## TaPtBaO6(11-22) slab (P312), top layer half a layer of O, then O, half a layer of O and BaPtTa
DFT (r2SCAN) results
surface formation energy: 0.82 J/m²